First-principles data

Formula  Space group  Case  Theory  Remark  Result
Si-N bond scission by aqueous H₃PO₄ in Si(NH₂)₃-NHSiH₃ (a model cluster for Si3N4)  -  microsolvated by 3 extra waters, 1 mol/L etchant, associative route  LC-ωPBE-D3(BJ)/SMD//B3LYP-D4  this method missed its lab check; the change with temperature is unreliable; probably overstates the barrier, as another protonated group would leave first; ωB97M-V's Si-N barriers are far below those from measured etch rates  log₁₀(k_TST/s⁻¹) per bond (80 °C, [etchant] = 1 M) 5.7; log₁₀(k_TST/s⁻¹) per bond (160 °C, [etchant] = 1 M) 6.9
amorphous InGaZnO₄ surface at a coverage of 6.9 OH per nm²  -  surface Ga atom (bonded to 3 O, and to O of the adsorbate; 1.3 Å below the adsorbate-free surface's top heavy atom) beside intact adsorbed O3, adsorbed at an areal density of 0.86/nm²  PBEsol ΔSCF on r2SCAN+rVV10 geometries  its lab check passed, but had no case like this; one small patch, and a learned potential made the glass; the surface is metastable, as it has a lower form; its calibration, in a metal, may not carry over; a bond of the surface opens  BE(Ga 2p3/2) relative to E_vac of the surface prior to adsorption (single-line experimental calibration) 1121.94 eV
GaN  P63mc  wurtzite structure, in biaxial tension in (11-20), equal strains in the plane, free along its normal  r2SCAN  -  min. phonon freq. (8% biaxial strain, small-supercell q-points, excl. Γ acoustic modes, imaginary if < 0) 3.04 THz; min. phonon freq. (12% biaxial strain, small-supercell q-points, excl. Γ acoustic modes, imaginary if < 0) 2.92 THz
the reaction Mo(CO)2* → Mo(CO)* + CO* on Mo(110)  -  -  harmonic transition-state theory on r2SCAN+rVV10//rev-vdW-DF2  the same calculation in rev-vdW-DF2 missed its lab check on barriers; an earlier saddle may be higher; the saddle is mainly another motion than the bond's breaking  log10(k_f/s⁻¹) at 200 °C 8.2; log10(k_f/s⁻¹) at 300 °C 9.3; log10(k_f/s⁻¹) at 400 °C 9.9; 300 °C reverse rate constant per site at unit coverages, log10(k/s⁻¹) 13.1
SiMe3(NEt2) adsorbed on Si(100)-(2×1), with one OH and one H on each dimer, and every OH on the same side of the row  -  molecularly adsorbed at 0.85 per nm²  r2SCAN+rVV10  -  deformation energy of the surface 0.15 eV; adsorbate deformation energy 0.07 eV; ΔE_int of the deformed adsorbate and slab -1.05 eV; E_ads,nl (nonlocal dispersion part of the adsorption energy) -0.44 eV
aqueous-phase scission of the indium–oxygen bond in In(OH)₂(H₂O)-OIn(OH)₂(H₂O) (a molecular model for In₂O₃) by the H₂PO₄⁻ ion  -  pathway with the entering group first bound to the metal, at 1 M etchant with 3 more explicit waters  ωB97M-V/SMD//B3LYP-D4  this method missed its lab check; the metal has fewer neighbors than in many solids, so may react far more easily than its film; the metal may hold too few waters; ωB97M-V's barriers on metals are below measured ones; forms with a further bridge, which can be much lower, were left out  gas-phase electronic contribution to the activation free energy at 25 °C 135.2 kJ mol⁻¹; continuum solvation contribution to the Gibbs energy of activation at 25 °C -90.8 kJ mol⁻¹; ZPE contribution to ΔG‡ at 25 °C -0.3 kJ mol⁻¹; thermal correction to ΔH‡ at 25 °C (ZPE not included) -2.8 kJ mol⁻¹; activation entropy term −TΔS‡ at 25 °C 5.4 kJ mol⁻¹
α-aluminum oxide  R3̄c, #167  Si substituting for Al (Si_Al), charge 0, spin 1/2, about C3 symmetry, nucleus: O with 4 Al at 1.86 to 1.98 Å, 4.15 Å from the atom with the most spin, mean of 3 alike  HSE06  this charge is never the stable one  p-projected spin magnetization within the atom's PAW sphere 0.002 electrons
reaction Ru(chd)(CO)2* → Ru(chd)(CO)* + CO* on Ru/Si-terminated CsCl-type RuSi(110)  -  chd: 1,3-cyclohexadiene  RPBE//rev-vdW-DF2  this method puts whole depositions too far uphill  Δ_rE for separately adsorbed species -0.69 eV
reaction Ni(acac)2* + H* → Ni(acac)* + Hacac* on Ni/Si-terminated NiSi(111) precovered with 2.6 H per nm²  -  1.54 nm² cell, Hacac: acetylacetone (enol), acac: acetylacetonate  r2SCAN+rVV10//rev-vdW-DF2  the same calculation in rev-vdW-DF2 missed its lab check on clean surfaces' barriers; only an estimate, as no saddle converged; it binds differently on the clean surface; the clean surface's cell may differ in width; the clean surface's value is doubtful  ΔE_TS relative to the clean surface (gas-phase reference for both) 1.26 eV
the gas-phase ion-pair formation e⁻ + MnI(CO)2 → MnI(CO)⁻ + CO⁺ + e⁻  -  -  r2SCAN-D4//ωB97X-D3(BJ)  not checked against measurements  thermochemical threshold at 0 K 13.12 eV
hydroxylated monoclinic HfO2(-111), with 2.3 terminal OH and 2.3 bridging OH per nm²  -  surface O atom (bonded to Hf, and to Hf of the adsorbate; 0.1 Å above the adsorbate-free surface's top heavy atom) beside the adsorbed product of the step O-H* + O-HfCl3* → (O)2HfCl2* + HCl (earlier: HfCl4 binds at O-H and loses Cl as HCl), coverage 0.76 per nm²  r2SCAN ΔSCF on r2SCAN+rVV10 geometries  its lab check passed, but had no case like this; the product may have lower forms  BE(O 1s) relative to E_vac of the surface prior to adsorption (single-line experimental calibration) 535.09 eV; O 1s binding energy shift relative to the substrate peak -0.11 eV; ΔBE_initial(O 1s) vs. substrate peak -0.28 eV; final-state (screening) contribution to the O 1s binding energy shift from the substrate line 0.17 eV
SiO₂ (amorphous, low density)  -  one NH3 molecule, at one supercell's bottleneck, ringed by 9 Si and 9 O atoms and centred 2.58 Å from the nearest atom of the empty host, with a closest H–O contact of 2.24 Å  transition-state theory on r2SCAN+rVV10  not checked against measurements; the glass is a bond-switching model; may hold only below about 10^2 Pa; uncertain by an order of magnitude or more; a real film may be far more permeable  base-10 logarithm of the gas permeability of that cell in mol/(m·s·Pa) at 25 °C in the dilute limit -13.0
one more CN adsorbate on an Ir(111) slab preloaded with 6.8 CN per nm²  -  lateral cell area: 1.03 nm²  rev-vdW-DF2  the layer rearranges into a higher form than its reference, and a lower one may exist  adsorbate net charge from Bader charge analysis -0.38 e; Δφ on adsorption 0.46 eV; highest harmonic vibrational frequency of the adsorbate 1870 cm-1
near-interfacial N-centered dangling bond (back-bond atoms: 2 Si) in a nitrided-SiO₂-on-Si(110) structure  -  in the silicon, 0.2 Å away from interface 2  TASK  one site in one model; shallow levels aren't counted; the defect moves or rebonds away from this site  preferred charge state for a Fermi level at the Si valence-band edge 1 e; thermodynamically stable charge state for E_F at the Si CBM 0.00 e
elementary step CHCNC* → CHC* + CN* on IrAl(110) with mixed Al/Ir termination  -  -  r2SCAN+rVV10//rev-vdW-DF2  the same calculation in rev-vdW-DF2 missed its lab check  activation barrier relative to the adsorbed reactant 0.29 eV
Cl⁻ coordination to aqueous [PtCl₃(H₂O)]⁻ that releases H₂O and forms [PtCl₄]²⁻  -  -  r2SCAN-D4/SMD//B3LYP-D4 with 12 explicit outer waters  the same calculation in ωB97M-V/SMD missed its lab check; the method's mean absolute error on like measurements is 1.9 log units  log K for binding at 25 °C -1.5
polar o-ZrO₂ with 6.25% of the cations replaced by Al and 1.56% of the O sites left vacant as compensation  -  (001) thin film, in-plane biaxial strain -1%, one Zr₃₀Al₂O₆₃ quasirandom supercell, homogeneous ferroelectric switching with the path passing through the tetragonal polymorph  LDA  not checked against measurements  polarization reversal barrier 45.2 meV per formula unit; energy offset of the reversed-polarization state from the starting state, without dopant migration 43.3 meV per formula unit; P_s = ΔP/2 along the c axis 48.3 μC/cm²
rutile TiO2 with 2 Ga for Ti and 2 Cl for O in 8 formula units  -  lowest arrangement found, stress-free, space group Cm, the ideal rutile cell's axes a ≤ b, single domain at 0 K and fixed strain  r2SCAN+rVV10 with PBEsol's Born charges and ε∞  this method missed its lab check; the cell is polar, so this may be a frozen ferroelectric's response; undoped rutile TiO2 comes out much too soft  isotropic average of the static dielectric tensor 35.1; zero-frequency relative permittivity along a 30.7; b-axis static k value 30.7; static dielectric constant along c 43.8
gas-phase dissociative electron attachment e⁻ + MoO2Cl(OtBu) → MoO2Cl + OtBu⁻  -  -  ωB97M-V//ωB97X-D3(BJ)  not checked against measurements  thermochemical threshold at 0 K 2.49 eV
splitting of adsorbed SiBrI into adsorbed SiBr and one iodine adatom on the silicon-terminated (210) face of TiSi (axis lengths b < c < a)  -  -  harmonic transition-state theory on optB88-vdW//rev-vdW-DF2  the same calculation in rev-vdW-DF2 missed its lab check on barriers  log10(k_f/s⁻¹) at 200 °C 11.6; log10(k_f/s⁻¹) at 300 °C 11.8; log10(k_f/s⁻¹) at 400 °C 11.9; 300 °C reverse rate constant per site at unit coverages, log10(k/s⁻¹) 12.7
amorphous In-Ga-Zn oxide (In:Ga:Zn = 2:2:1)  -  O atom (bonded to 2 In and 1 Ga at 1.84 to 2.16 Å), defect-free, quenched sample 4  r2SCAN with semicore states  such values missed their lab check; a learned potential made the glass  ¹⁷O QCC (C_Q) 4.64 MHz
Ge–H oxidation in Ge(SiH₃)₃–H (SiGe cluster model) by H₂O₂(aq)  -  one-step oxidation, [etchant] = 1 M, 3 extra explicit H2O  ωB97M-V/SMD//B3LYP-D4  this method missed its lab check; the change with temperature is unreliable; B3LYP-D4 and ωB97M-V disagree, so the saddle may be misplaced; probably too high, as this functional overestimates saddles with a long O-O bond; ωB97M-V's barriers for Ge and SiGe are far above those from measured etch rates  ΔG‡(80 °C, largest rise from reactants or any earlier minimum) 171.3 kJ mol⁻¹; log₁₀(k_TST/s⁻¹) per bond (80 °C, [etchant] = 1 M) -12.5
amorphous oxide with a metal composition of In:Ga:Zn = 4:2:3  -  O atom (bonded to 2 In and 1 Zn; 3.08 Å from the defect) at interstitial H (charge -1; as H on metal; nearest metals In at 1.8 Å, In at 2.0 Å, Ga at 2.8 Å, Zn at 3.3 Å and Zn at 3.4 Å)  r2SCAN  such values missed their lab check; a learned potential made the glass; usually not the lowest form at this charge; includes a lasting rearrangement of the glass  ¹⁷O QCC (C_Q) 4.68 MHz; asymmetry η_Q of the quadrupole coupling tensor 0.20
polar o-HfO₂ with 3.12% of the cations replaced by Mg and 1.56% of the O sites left vacant as compensation  -  (111)-oriented film at -1% biaxial strain, single Hf₃₁MgO₆₃ special quasirandom structure, lowest unconstrained polarization-switching path found for 32 formula units  HSE06 on r2SCAN+rVV10 geometries  not checked against measurements  polarization reversal barrier 28.9 meV per formula unit